Simulation summary

Q: What does HSE give for As2 Be1 Ge2 Mg1 P2 in C2 (remark: doubtful: it includes the strain energy of another functional's geometry)?
A: The ΔH_mix relative to MgBeGe₂P₄ (I-4) and MgBeGe₂As₄ (I-4) is 5.6 meV/atom.